orthorhombic Cd2Au2S3 (space group F222, #22) by r2SCAN meta-GGA → magnetic moment per atom 0.00 μ_B/atom
orthorhombic ErZrSbO5 (space group Pbcn, #60) by r²SCAN+rVV10 (remark: 4f moments left out) → magnetic moment per atom 0.00 μ_B/atom
Ba2GeTe2Se2 (space group P21/m) by r²SCAN+rVV10 → magnetic moment per atom 0.00 μ_B/atom
cubic NaBaGeTaO6 (space group F-43m, #216) by r2SCAN meta-GGA → magnetic moment per atom 0.00 μ_B/atom
Ni3Pd13Te2 (space group C2/m) by r2SCAN meta-GGA (remark: the magnetic order is undecided) → magnetic moment per atom 0.25 μ_B/atom
tetragonal YAl3N4 (space group I-42m, #121) by r2SCAN meta-GGA → magnetic moment per atom 0.00 μ_B/atom
CaRuInGe2 (space group C2/m) by r2SCAN meta-GGA → magnetic moment per atom 0.00 μ_B/atom
orthorhombic KMo3Si2O9 (space group Ama2, #40) by r2SCAN meta-GGA (remark: the magnetic order is undecided) → magnetic moment per atom 0.00 μ_B/atom
orthorhombic Na2GeS3 (space group Cmc21, #36) by r2SCAN meta-GGA → magnetic moment per atom 0.00 μ_B/atom
orthorhombic Rh2SbTe6 (space group Pbca, #61) by r²SCAN+rVV10 → magnetic moment per atom 0.00 μ_B/atom
orthorhombic InB (space group Immm, #71) by r2SCAN meta-GGA → magnetic moment per atom 0.00 μ_B/atom
orthorhombic SrGa2Sn3 (space group Pmc21, #26) by r2SCAN meta-GGA → magnetic moment per atom 0.00 μ_B/atom
Co3MoN4 (space group R3m) by r2SCAN meta-GGA → magnetic moment per atom 0.00 μ_B/atom
tetragonal Pd2CoIn (space group I4/mmm, #139) by DFT (PBEsol) → magnetic moment per atom 0.00 μ_B/atom
hexagonal WSi2 by r2SCAN meta-GGA → magnetic moment per atom 0.00 μ_B/atom
hexagonal NbTcP2 (space group P-6m2, #187) by r2SCAN meta-GGA → magnetic moment per atom 0.00 μ_B/atom
monoclinic Ca2CuInGeAs (space group P21/m, #11) by r2SCAN meta-GGA → magnetic moment per atom 0.00 μ_B/atom
IrTa2O7 (space group P1) by r²SCAN+rVV10 → magnetic moment per atom 0.00 μ_B/atom
orthorhombic MgSnSe (space group Cmcm, #63) by r²SCAN+rVV10 → magnetic moment per atom 0.00 μ_B/atom
monoclinic BiMnSiO5 (space group C2/c, #15) by r2SCAN meta-GGA → magnetic moment per atom 0.00 μ_B/atom
tetragonal Nb11O14(AsO4)9 (space group P-4, #81) by r2SCAN meta-GGA → magnetic moment per atom 0.00 μ_B/atom
Cu3Ti-type Cu3Sn by r2SCAN meta-GGA → magnetic moment per atom 0.00 μ_B/atom
monoclinic HfZr2C (space group Cm, #8) by r2SCAN meta-GGA → magnetic moment per atom 0.00 μ_B/atom
orthorhombic HfPtGe (space group Pnma, #62) by vdW-DF-cx → magnetic moment per atom 0.00 μ_B/atom